At the HSE06 on r²SCAN geometries level, a Ga atom (bonded to 4 O at 1.83 to 1.90 Å) in am-InGaZnO4 (defect-free, melt-quenched sample 1) (remark: such values missed their lab check; a learned potential made the glass) shows a ⁷¹Ga QCC (C_Q) of -16.5 MHz. At the r2SCAN meta-GGA level, a Ga atom (bonded to 6 O at 1.89 to 2.14 Å) in am-Ga2O3 (defect-free, melt-quenched sample 4) (remark: such values missed their lab check; a learned potential made the glass) shows a ⁷¹Ga QCC (C_Q) of -17.0 MHz and an asymmetry parameter of the nuclear quadrupole interaction of 0.81.